[harmonic transition-state theory on RPBE//rev-vdW-DF2] reaction Mo(CH2CHCH2)Cp(CO)2* → Mo(CH2CHCH)Cp(CO)2* + H* on Mo(110) precovered with 11.4 O per nm², surface cell area 1.75 nm² (remark: the layer rearranges into a higher form than its reference, and a lower one may exist; the layer has a lower arrangement that the search missed; may be too fast, as any rise to the separated fragments isn't counted; the reactant is unbound in this method, so this means little): log10(kf/s⁻¹) at 200 °C = 10.1, log10(kf/s⁻¹) at 300 °C = 10.6, log10(kf/s⁻¹) at 400 °C = 10.9
[HSE06 hybrid DFT] ordered Ga₀.₅Al₀.₅Sb (P4̄m2), Mn_Al, ordered alloy: nearest-neighbor Mn-Sb distance (charge state 0) = 2.68 Å, Mn dopant offset from the lattice site at q = 0 = 0.01 Å, nearest-neighbor Mn-Sb distance (charge state -1) = 2.70 Å, Mn dopant offset from the lattice site at q = -1 = 0.01 Å
[r2SCAN meta-GGA] C interstitial near the nitrided SiO₂/4H-SiC interface on the polar faces, 0.6 Å into the amorphous SiO2 from interface 2, the C face, (000-1), of 4H-SiC against nitrided SiO2, bonded to 1 C + 3 Si at charge +2, bonded to 1 C + 2 Si at charge -4, Fermi level at the VBM of 4H-SiC, against graphite (remark: one site in one model; includes a wider rearrangement of the stack; its rebonding leaves an atom further out short of a bond; the defect moves or rebonds away from this site; not converged with the cell's size; not checked against measurements): formation energy of the -3 charge state = 10.76 eV
[ωB97M-V/SMD//B3LYP-D4] breaking of the Si-N bond by F⁻(aq) in silicon nitride modeled as the cluster SiF₃-NHSi(OH)₃, 3 extra explicit H2O, [etchant] = 1 M, associative alternative to the lowest pathway found (remark: this method missed its lab check; ωB97M-V's Si-N barriers are far below those from measured etch rates): ΔG‡(25 °C, largest rise from reactants or any earlier minimum) = 67.3 kJ/mol
[harmonic transition-state theory on r2SCAN+rVV10//rev-vdW-DF2] elementary step *CH₃CH(CH₃)OH → *CH₃CH(CH₃)O + *H on Ir(111) in the presence of 1.9 adsorbed MeCp per nm², surface cell area 1.61 nm² (remark: the same calculation in rev-vdW-DF2 missed its lab check on clean surfaces' barriers; may be too fast, as any rise to the separated fragments isn't counted): log10(kf/s⁻¹) at 200 °C = 7.7, log10(kf/s⁻¹) at 300 °C = 8.4, log10(kf/s⁻¹) at 400 °C = 8.9
[PBE0-D3(BJ) on r2SCAN+rVV10 geometries] a-GeSe₂, one CH4 molecule, in the limiting constriction of one cell, whose centre lies 1.84 Å from the nearest atom of the undistorted network, shortest contact 2.52 Å for H···Se (remark: not checked against measurements; a learned potential made the glass; the gas only turns or shifts at the saddle; the barrier is only a lower bound for its path; a lower path may be missing; counted from a lower form of the glass): diffusion barrier (highest point on the lowest-barrier path through the glass, relative to the lowest-energy site) = 1.20 eV
[RPBE//rev-vdW-DF2] reaction Ni(acac)2* + H* → Ni(acac)* + Hacac* on Ni/Si-terminated NiSi(010) (axes b < a < c), Hacac: acetylacetone (enol), acac: acetylacetonate (remark: the surface itself rearranges; a lower minimum lies just before the saddle; may include a sideways shift of the top layer, which this method favours; only an estimate, as no saddle converged): barrier height from the separately adsorbed reactants = 1.16 eV
[ωB97X-D3(BJ)] gaseous LaCl2(NEt2)⁺, doublet, cation of: dichloro(diethylamido)lanthanum: r(La-Cl) (center to ligand) = 2.544 Å, La–N distance = 2.524 Å, chlorine–lanthanum–chlorine angle = 119 deg, Cl–La–N valence angle = 106 deg
[TASK on r2SCAN+rVV10 geometries] short-circuited TiN(111)/Al₀.₆₇Sc₀.₃₃N(0001)/TiN(111) capacitor with a wurtzite film and Ti-terminated electrodes, 8 cation planes thick, ordered alloy with zigzag chains of the rarer cation, rock-salt TiN strained to fit the film, abrupt single-domain model, with W in place of the metal of the electrode's first plane at its top interface, at the top electrode (remark: the same calculation in r2SCAN+rVV10 missed its lab check; the electrode is strained by up to 5.6%; an electrode reconstructed; includes any change in the interface's bonding): change in electron Schottky barrier height on polarization reversal (P away from minus toward the electrode) = -0.79 eV
[r2SCAN meta-GGA] amorphous indium gallium zinc oxide with an atomic ratio of In:Ga:Zn = 10:1:1, O atom (bonded to 2 In and 1 Zn; 3.81 Å from the defect) at an O vacancy with one H 2.5 Å away (charge -1; as H on metal; the missing O was bonded to 2 In and 1 Ga; the metals nearest to the vacant site are In at 1.4 Å, Ga at 1.6 Å, In at 2.2 Å, In at 3.2 Å and In at 3.5 Å) (remark: such values missed their lab check; a learned potential made the glass; metals trap two of the electrons, and in HSE06 such forms are almost never as stable as charge +1): ¹⁷O quadrupole coupling constant (C_Q) = 3.56 MHz, η (EFG) = 0.10
[ωB97M-V/SMD//B3LYP-D4] second TS in the Si-O bond-breaking reaction of the SiGe model cluster SiH(GeH₃)₂-OH with HF₂⁻(aq), 3 further explicit waters, etchant at 1 mol/L, associative path; at this point: Si-O breaks and 2 H transfers: Wiberg bond order between the central Si and the leaving O = 0.38, IAO atomic charge at the Si centre = 0.84 e, q_IAO(leaving O) = -0.79 e
[rev-vdW-DF2] bare Ni(111), ordered monolayer of the thiol C11H24S (R-SH → RS* + ½ H2, R = undecyl), 3.85 molecules per nm², 1 per cell (remark: this kind of calculation missed its lab check; such changes were mostly too negative): work-function modification Δϕ due to the coating = -1.87 eV
[r2SCAN meta-GGA] In-site Cu with added H close to the a-HfO₂/a-In₂O₃ interface, a-In₂O₃ side of interface 1, d = 3.2 Å (remark: one site in one model; includes a wider rearrangement of the stack; its depth differs with its charge; not checked against measurements): H binding energy relative to interstitial H 4.9 Å into a-In₂O₃, positive if bound, EF at midgap of a-In₂O₃ = -0.01 eV, binding energy relative to interstitial H 4.9 Å into amorphous In₂O₃, bound positive, Fermi level at the amorphous In₂O₃ conduction band edge = 0.15 eV
[PBE0-D3(BJ)/SMD//B3LYP-D4] aqueous In-O scission with HF₂⁻ as the etching species (In(OH)F(H₂O)-OIn(OH)₂(H₂O) cluster for In₂O₃), 1 M etchant, 3 more waters treated explicitly, bond from the metal to the incoming group forms first (remark: this method missed its lab check; the metal has fewer neighbors than in many solids, so may react far more easily than its film; the metal may hold too few waters; ωB97M-V's barriers on metals are below measured ones; forms with a further bridge, which can be much lower, were left out): log₁₀(k_TST/s⁻¹) per bond (25 °C, [etchant] = 1 M) = 4.9
[ωB97M-V//ωB97X-D3(BJ)] gas-phase abstraction Pt(CH3)2(cod) + Br → Pt(cyclo[CH2CH2CHCHCH2CHCHCH])(CH3)2 + HBr, cod: 1,5-cyclooctadiene (remark: this method missed its lab check on activation energies; the saddle lies below the separated products): enthalpic barrier at 298 K from infinitely separated reactants along the doublet reaction path = 7.4 kJ/mol
[LAK on r2SCAN geometries] SiGe (F-43m) with V replacing 3.12% of the Ge atoms (7.3×10²⁰ cm⁻³), non-SOC calculation, ordered alloy host at its undoped r2SCAN lattice constants, periodic neutral impurity array (remark: not checked against measurements): conduction valley offset ΔEL from the band edge (undoped host) = 0.451 eV, doping shift ΔEL − ΔEc of the CB valley at L relative to the band edge = 0.005 eV
[HISS] diamond cubic elemental silicon, nearest-neighbor Au_Si–S_Si pair, M_tot = 2 μ_B at q = +1, M_tot = 1 μ_B at q = 0 (remark: the spin is unsure): mass-weighted lattice relaxation ΔQ between the +1 and 0 charge states = 2.50 amu^½ Å, max. atomic displacement, +1/0 = 0.14 Å
[binary-encounter-Bethe (BEB) theory on G0W0 levels//ωB97X-D3(BJ)] gaseous Si(CF3), name: (trifluoromethyl)silicon (remark: not checked against measurements): electron-impact total ionization cross section (TICS) at 70 eV = 8.18 Å², electron-impact total ionization cross section (TICS) at 100 eV = 8.34 Å², electron-impact total ionization cross section (TICS) at 200 eV = 7.16 Å², electron-impact total ionization cross section (TICS) at 500 eV = 4.53 Å², electron-impact total ionization cross section (TICS) at 1000 eV = 2.84 Å²
[r2SCAN+rVV10] free-standing (101) slab of tetragonal (P42/nmc) HfO₂ with 6 cation layers, indexed on a 3.6 × 3.6 × 5.2 Å cell, with 2 H2O taken up on each face, doped with 1 Si for Hf per 45 Å² cell, dopants in the outermost cation layer at the face with the lower vacuum level before doping (remark: not checked against measurements; includes the doped film's leaving its phase): solution energy with α-cristobalite consumed and monoclinic HfO₂ released = 0.077 eV per Si
[PW6B95-D3(BJ)//ωB97X-D3(BJ)] gaseous Ir(OH)4F2 (remark: strong spin-orbit coupling is left out): doublet–quartet energy difference E(doublet) − E(quartet) = 8.6 kJ/mol
[ωB97X-D3(BJ) (ωB97X-V for some structures)] Ni(CH₂CHCH₂)₂ + SiH₃N(CH₃)₂ → Ni(CH₂CHCH₂)(N(CH₃)₂) + SiH₃CH₂CHCH₂ ligand-transfer reaction in the gas phase: entropy of the singlet transition state for step 2 of 2 relative to the separated reactants at 298 K and 1 bar = -150.7 J/(mol K), zero-point vibrational energy (ZPVE) of the transition state relative to the separated reactants for singlet step 2 of 2 = -2.3 kJ/mol
[DFT (PBEsol)] low-cristobalite SiO₂(101) (single-silanol coverage: 4.9 nm⁻²), band of the rock of CH3 bonded to Si (the highest in wavenumber of 3 such; 3 modes per cell) at the reacting site before the step O-SiMe3* + Si2Cl6 → O-Si(SiCl3)Cl2* + SiMe3Cl (earlier: SiMe3(NMe2) binds at O-H and loses NMe2 as HNMe2; SiCl3 = trichlorosilyl), cell area 1.6 nm² (remark: such values missed their lab check in r2SCAN+rVV10): intensity-weighted mean harmonic frequency = 830 1/cm
[CCSD(T)//ωB97X-D3(BJ)] the gas-phase ligand exchange TiF4 + BBr3 → TiBrF3 + BBr2F (remark: not checked against measurements): enthalpy change from reactants to products at 298 K = -41.8 kJ/mol
[RPBE on r2SCAN geometries] Ni₃Si (trinickel silicide) (Pm3̄m), Re_Ni, rich limits from the elemental reference phases or the onset of spontaneous vacancy formation, neglecting secondary compound phases (remark: not checked against measurements): dissolution energy of Re from bulk Re (Ni-rich) = 1.50 eV, dissolution energy of Re from bulk Re (Si-rich) = 0.93 eV
[r2SCAN ΔSCF on r2SCAN+rVV10 geometries] bare monoclinic-phase ZrO₂ (1̄11) substrate, surface O atom (bonded to 2 Zr, and to Si of the adsorbate; 0.1 Å above the adsorbate-free surface's top heavy atom) beside reacted SiBr4 (split into Br3Si (on O and Zr) and Br (on Zr)), surface coverage 0.75 nm⁻² (remark: its lab check passed, but had no case like this; other products may be lower): binding energy Eb of the oxygen 1s level with respect to the vacuum level of the surface without adsorbates (calibrated to one measured line) = 536.67 eV, O 1s binding energy shift relative to the substrate peak = 1.52 eV, O 1s XPS shift due to initial-state effects, measured from the substrate's own peak = 0.78 eV, final-state relaxation term in BE(O 1s) − BE(substrate O 1s) = 0.74 eV
[RPBE//r2SCAN+rVV10] pristine p(2×2)-reconstructed Si₀.₅Ge₀.₅(100) slab with tilted dimers after Cl adsorption at 4.9 per nm², reaction HCl(g) → Cl(surface) + 1/2 H2(g), 1.23 nm² surface cell (remark: r2SCAN+rVV10 missed its lab check on metals; one random arrangement of the alloy): mean reaction energy between zero coverage and this coverage = -1.15 eV
[RPBE on r2SCAN+rVV10 geometries] orthorhombic (Pca2_1) Hf₀.₅Zr₀.₅O₂(001) ferroelectric capacitor with Ti-terminated TiN(111) electrodes at zero bias, film: 8 cation layers of ordered alloy, electrodes: rock-salt TiN strained to film, model: abrupt and single-domain, P reference: cubic fluorite, top interface: 1/2 O added per outermost cation, P direction: away from top (remark: the same calculation in HSE06 missed its lab check; the film became distorted at an interface): electron Schottky barrier height with polarization pointing away from the interface = 0.68 eV, electron Schottky barrier height with polarization pointing toward the interface = 0.32 eV
[rev-vdW-DF2 on r2SCAN+rVV10 geometries] a-MgSiO₃, reaction Si-O + H2 → Si-H + H-O of one molecule with one Si-O bond, average of 3 typical bonds (remark: barely checked against measurements; a learned potential made the glass; probably about 0.2 eV too low, to judge by coupled cluster on molecules; the search is unsure in glasses with a metal; at some sites a higher saddle may lie on the way): ΔE‡ (relative to the separated gas molecule and glass) = 2.52 eV
[PBEsol on r2SCAN+rVV10 geometries] m-HfO₂ (1̄11) slab in vacuum (P21/c, 6 cation layers), with 2 H2O taken up on each face, doped with 1 Al for Hf and 1 interstitial H per 44 Å² cell, dopants in the outermost cation layer (remark: not checked against measurements; sensitive to the arrangement of H): vacuum-level step change ΔΔE_vac (doped minus undoped, dopant side minus opposite side) = -0.19 eV
[LAK on r2SCAN geometries] amorphous indium gallium zinc oxide with an atomic ratio of In:Ga:Zn = 5:1:6, O atom (neighbours In at 2.06 Å (which has 6 O), In at 2.08 Å (5 O), In at 2.14 Å (6 O); 3.62 Å from the defect) at an O vacancy (charge 0; the missing O was bonded to 4 Zn; nearest metals Zn at 1.5 Å, Zn at 1.6 Å, Zn at 1.7 Å, Zn at 2.9 Å and Zn at 3.2 Å) (remark: such values missed their lab check; a learned potential made the glass): ¹⁷O quadrupole coupling constant (C_Q) = 3.76 MHz, η (EFG) = 0.53
[r2SCAN+rVV10] diamond(100)-(2×1), with one H on each dimer atom, after replacing 4.0 H per nm² by F, 1.01 nm² surface cell: mean net atomic charge (Bader) of added F with 1 C neighbors = -0.69 e, mean F-C bond length for added fluorine bonded to 1 C = 1.396 Å
[HSE06 hybrid DFT] m-hafnium(IV) oxide, nearest-neighbor Mg_Hf–Ti_Hf pair, M_tot = 0 μ_B at q = -2, M_tot = 1 μ_B at q = -3 (remark: the pair isn't bound at some charges; the host also self-traps holes; such energies were too low in their lab check): vertical transition energy for radiative hole capture, initial charge state -3 = 3.32 eV, optical ionization energy (vertical) for hole detrapping from charge -2 = 5.45 eV